Computed values

hydroxylated wurtzite ZnO(0001), with 5.6 bridging OH per nm², ordered monolayer of the aminosilane C22H49NSi (O-H* + R-SiMe2(NMe2) → O-SiMe2R* + HNMe2, R = octadecyl), 2-molecule cell, 2.22 molecules/nm²
functional: BEEF-vdW on rev-vdW-DF2 geometries
remark: not checked against measurements; the polar slab has an unscreened field
per-molecule reaction energy ΔE_r (from the uncoated surface and gaseous reactant, ΔE_r < 0 favorable): -1.85 eV

adsorbate-free rutile-type TiO2(110), ordered monolayer of the carboxylic acid C7H5F9O2 (R-COOH → RCOO* + H*, R = 1H,1H,2H,2H-perfluorohexyl, H* on a surface anion), 2-molecule cell, 3.49 molecules/nm²
functional: BEEF-vdW on rev-vdW-DF2 geometries
remark: not checked against measurements; sensitive to the slab's thickness; protons moved, so the layer isn't quite the equation's product
per-molecule reaction energy ΔE_r (from the uncoated surface and gaseous reactant, ΔE_r < 0 favorable): -1.64 eV

clean Pt(111), ordered monolayer of the phosphonic acid C11H25O3P (R-PO(OH)2 → RPO3H* + ½ H2, R = undecyl), 1-molecule cell, 5 molecules/nm²
functional: BEEF-vdW on rev-vdW-DF2 geometries
remark: not checked against measurements; includes a rearrangement of the surface
per-molecule reaction energy ΔE_r (from the uncoated surface and gaseous reactant, ΔE_r < 0 favorable): -0.80 eV